Calculated properties

Formula; Space group; Case; Theory; Surface formation energy [J m-2]
Mo2V (010); Cmcm; 6.5-Å-thick slab; vdW-DF2; 2.56